Computed values

Crystal, Space group, System, Method, Remark, Result
Ta₅Nb₂Ni₆, -, "(10-11) slab, about 8 Å thick, orientation given in the ordered crystal's axes, with vanadium in place of the outermost niobium", HISS, -, electron work function 4.51 eV
(110) Ca₅RhPd₄ surface, "P4/mmm, No. 123", film thickness 5.0 Å, MVS, -, calculated Eg 0.00 eV
MgPt₇Sb₂P₂, "C2/m, No. 12", "germanium dopant on an antimony site, substitution level 1/8", HSE12s, -, density of states N(E) averaged over approximately EF ± 0.4 eV 0.343 states/eV per atom
La3Pt3Ni, Imm2, "(100) surface, 4.0 Å film", r2SCAN, -, density of states N(E) averaged over approximately EF ± 0.2 eV 0.867 states/eV per atom
ScZr₄N, "P-1, No. 2", "neutral missing zirconium atom (14-fold site), simulation box of 36 atoms", HSE06, -, density of states N(E) averaged over approximately EF ± 0.4 eV 0.686 states/eV per atom
RbKMnF₆, "F-43m, No. 216", -, r2SCAN, -, formation enthalpy -3.01 eV per atom
MnAu₈Cu₂, -, "(110) slab, thickness ≈ 8 Å, indices referred to the ordered cell", WC, -, electron work function 4.84 eV
YRh2PtB, P2/m, "Zr substituting for Y, 1 in 6", HSE06, -, density of states N(E) averaged over approximately EF ± 0.4 eV 0.269 states/eV per atom
Sc7AlN8, P2/m, "neutral Sc vacancy (site 3 of 5), 32-atom cell", HSE06, doubtful, total magnetization of the cell 3 Bohr magnetons
YScO₃, "Pnma, No. 62", "tellurium dopant on a scandium site, substitution level 1/8", HSE06, -, total magnetization of the cell 1 Bohr magnetons
ZnGeN2, R3m, -, r2SCAN, -, unit cell dimension a 3.184 Å; lattice constant c 15.82 Å; D_calc 5.954 g/cm³; ⟨dNN⟩ 1.872 Å; minimum nearest-neighbour distance 1.775 Å
Sc4PdIn3, -, "(110) film, about 9 Å thick (on the ordered crystal's own axes)", HSE12s, -, electron work function 3.80 eV
(100) SrCo₂Ga₂ surface, "I4/mmm, No. 139", film thickness 4.1 Å, PBEsol+DMFT, -, calculated Eg 0.00 eV
Ba₂InSbO₆, "Fm-3m, No. 225", "mercury dopant on an indium site, substitution level 1/4", r²SCANh, doubtful, calculated maximum gap around the Fermi energy 1.337 eV; total magnetization of the cell 1 Bohr magnetons
(100) NiS₂ surface, "Pnnm, No. 58", film thickness 13.6 Å, SOGGA, -, electron work function 5.07 eV
Cs₂IrBr₅, "P4/mmm, No. 123", -, r2SCAN, -, density of states N(E) averaged over approximately EF ± 0.4 eV 0.610 states/eV per atom; spin polarization near the Fermi level -26.19 %; largest local magnetic moment (spin contribution) 0.321 Bohr magnetons